First-principles data

formula & space group & system & functional & remark & formation energy [eV] \\
\hline
Al2 Ga3 N4 P1 & Cm, no. 8 & neutral Ga vacancy defect (Vac_Ga) (site 3 of 3), vs. pure elements, 30 atoms/cell & DFT (LDA) & doubtful: it includes the strain energy of another functional's geometry & 2.76 \\
Cl2 F2 K1 Ti1 & P4/mmm, no. 123 & neutral native K interstitial (K_i), vs. pure elements, 24 atoms/cell & DFT (r2SCAN) & doubtful: the cells may be in different spin or electronic states, so their differences needn't come from the stated change & -1.44 \\
Ag1 Cu1 F6 K2 & I4/mmm, no. 139 & neutral F vacancy defect (Vac_F), vs. pure elements, 30 atoms/cell & r²SCAN+D3(BJ) & - & 2.81 \\
Sc1 Si1 Zr1 & P-62m, no. 189 & neutral Zr vacancy defect (Vac_Zr), vs. pure elements, 27 atoms/cell & DFT (LDA) & doubtful: it includes the strain energy of another functional's geometry & 2.87 \\
Cr3 Mo2 N4 Ta3 & P4mm, no. 99 & neutral Mo vacancy defect (Vac_Mo) (site 1 of 2), vs. pure elements, 48 atoms/cell & r²SCAN+rVV10 & - & 3.72 \\
post-perovskite sodium zinc fluoride & Cmcm, no. 63 & neutral Zn-on-Na antisite (Zn_Na), vs. pure elements, 30 atoms/cell & SCAN+rVV10 & doubtful: it includes the strain energy of another functional's geometry & 4.29 \\
Cu5 Ni1 Pt2 & Pbam, no. 55 & neutral Cu-on-Ni antisite (Cu_Ni), vs. pure elements, 32 atoms/cell & DFT (r2SCAN) & - & -0.29 \\
Bi3 K1 Mg4 & P4/mmm, no. 123 & neutral native Mg interstitial (Mg_i), vs. pure elements, 32 atoms/cell & DFT (r2SCAN) & doubtful & 1.43 \\
Ag3 Al2 Au3 & P-62m, no. 189 & neutral Au-on-Ag antisite (Au_Ag), vs. pure elements, 24 atoms/cell & SevenNet-0 (machine-learned potential) & - & -0.16 \\
Co1 Si1 Sr1 & P4/nmm, no. 129 & neutral N interstitial defect (N_i), vs. pure elements, 24 atoms/cell & DFT-PBEsol & - & -1.69 \\
Mo3 S10 Ta2 & - & neutral S-on-Mo antisite (S_Mo) (site 3 of 3) in a sheet, vs. pure elements, 30 atoms/cell & optB88-vdW & doubtful: it includes the strain energy of another functional's geometry & 4.97 \\
TiMnCoGa & F-43m & neutral Ga-on-Ti antisite, 32-atom cell, from the pure elements & PET-OMat-S (machine-learned potential) & - & 0.79 \\
InGa5Se5S & Cm & neutral Ga vacancy (site 2 of 5), 36-atom cell, from the pure elements & r²SCAN+D3(BJ) & - & 3.39 \\
Bi3 Ga3 Zr10 & P-62m, no. 189 & neutral Ga-on-Zr antisite (Ga_Zr) (next to 3 Bi, 2 Ga and 10 Zr), vs. pure elements, 32 atoms/cell & DFT-PBEsol & - & 0.63 \\
PtPdTe2Se2 & Pc & neutral Te-on-Se antisite (next to 1 Pd, 2 Pt and 1 Te), 24-atom cell, from the pure elements & optPBE-vdW & doubtful: it includes the strain energy of another functional's geometry & 0.15 \\
BiP (bismuth phosphide) & P2/m, no. 10 & neutral P vacancy defect (Vac_P), Bi-rich limit, 32-atom supercell & hybrid DFT (HSE06) & doubtful: it includes the strain energy of another functional's geometry & 1.59 \\
Au1 In3 Pd4 & P4/mmm, no. 123 & neutral Au-on-In antisite (Au_In) (site 2 of 3), vs. pure elements, 32 atoms/cell & optB88-vdW & doubtful: it includes the strain energy of another functional's geometry & 0.46 \\
Ga3PAs2 & C222 & neutral P vacancy, 24-atom cell, from the pure elements & r²SCAN+D3(BJ)-ATM & - & 3.76 \\
Ge2 Ir1 Ni1 Si2 & R-3m, no. 166 & neutral Ni vacancy defect (Vac_Ni), vs. pure elements, 24 atoms/cell & PET-OMat-S (machine-learned potential) & - & 1.89 \\
I2 K1 O6 Rb1 & Pm, no. 6 & neutral O vacancy defect (Vac_O) (3-fold site), vs. pure elements, 30 atoms/cell & r²SCAN+D3(BJ)-ATM & - & 1.67 \\
Mo3 S3 Se5 W1 & P1, no. 1 & neutral Se-on-S antisite (Se_S) (site 3 of 3), vs. pure elements, 24 atoms/cell & r²SCAN+D3(BJ) & - & 0.50 \\
Pb8S5Se3 & P-1 & neutral S vacancy (site 1 of 3), 32-atom cell, from the pure elements & DFT-PBEsol & doubtful & 2.09 \\
SrTe2 & I4/mcm & neutral Te vacancy, 48-atom cell, Te-rich & DFT-PBEsol & - & 0.78 \\
Cu1 Ir4 P3 Y2 & P-4m2, no. 115 & neutral Y vacancy defect (Vac_Y), vs. pure elements, 40 atoms/cell & r²SCAN+SOC & doubtful: it includes the strain energy of another functional's geometry & 4.29 \\